Simulation summary

[OFR2] Rh-Pt compound RhPt (R-3m, #166): V/N = 14.3 A^3/atom